DFT results

Lu$_{2}$OsPd [#123] by r²SCAN => E$_{form}$ -0.7 eV atom⁻¹
F$_{4}$Ra [#166] by HSE => calculated VBM–CBM gap 3.0 eV
Fe$_{2}$Ni$_{3}$Pt [#12] by r²SCAN => Fe 3d PDOS per atom integrated over occupied states 6.6, band center ε_3d − E$_{F}$ of occupied Fe states -3.47 eV, Ni 3d PDOS per atom integrated over occupied states 8.8, band center ε_3d − E$_{F}$ of occupied Ni states -2.21 eV, Pt 5d PDOS per atom integrated over occupied states 9.1, band center ε_5d − E$_{F}$ of occupied Pt states -4.07 eV
Ac$_{2}$F$_{5}$I [#71] by r²SCAN => hole effective mass along a 0.47 m0, hole eff. mass (c direction) 35 m0
BiPO$_{4}$ (bismuth orthophosphate) [#11] by r²SCAN => electron effective mass m$_{n}$* (density of states) 0.99 m0, effective DOS N$_{c}$ (T = 300 K) 2.5e+19 cm^-3, energy distance from the lowest conduction band to the next 0.45 eV, effective hole mass 0.89 m0, density-of-states mass m$_{d}$* for holes 1.7 m0, 300 K effective density of valence-band states N$_{V}$ 5.5e+19 cm^-3
UTeO6 [P2_1/c] by HSE => calculated VBM–CBM gap 3.2 eV
C$_{9}$H$_{8}$BrIOSe [#4] by r²SCAN+rVV10 shifted to the HSE06 gap => threshold energy for direct absorption of 1 per micrometer 3.69 eV, calculated E$_{onset}$ − E$_{g}$ 0.22 eV, threshold energy for direct absorption of 10 per micrometer 4.00 eV, α$_{direct}$ at λ = 589 nm 0.00 per μm, ideal solar conversion efficiency of a 0.5 micron thick PV cell without phonon-assisted absorption 0.8 %
Ac$_{2}$MnO$_{2}$Se$_{2}$ [#115] by r²SCAN => electron effective mass m$_{n}$* (density of states) 0.88 m0, effective DOS N$_{c}$ (T = 300 K) 2.1e+19 cm^-3, gap to the next-higher conduction band in the same spin channel 0.24 eV, effective hole mass 2.6 m0, density-of-states mass m$_{d}$* for holes 7.2 m0, 300 K effective density of valence-band states N$_{V}$ 4.8e+20 cm^-3